According to r²SCAN+rVV10, the band of the C-C stretch of C bonded to three C and Ru (mixed with the antisymmetric deformation of CH3 bonded to C; one mode per cell) at the reacting site after the step Ru(dmbd)(CO)3 → Ru(dmbd)(CO)2* + CO* (dmbd = 2,3-dimethylbutadiene) on pristine W(110) (1.1 nm² cell) (remark: not checked against measurements; the product may have lower forms) has an I_IR per cell (E ⊥ surface) of 5.5 km/mol.